Computed values

Q: What does SevenNet-l3i5 (machine-learned potential) give for Mg4Sc4ZnAg (Cmmm) (remark: doubtful: it relaxed to a cell whose proportions differ from the given one's by over 8%)?
A: The isotropic shear modulus μ (Hill approximation) is 16.94 GPa, the E_VRH is 45.32 GPa, the ν_H is 0.338, the aggregate compressional wave velocity V_P is 4.541 km/s, the shear sound speed (polycrystalline) is 2.246 km/s and the Debye temperature from elastic constants is 266.8 K.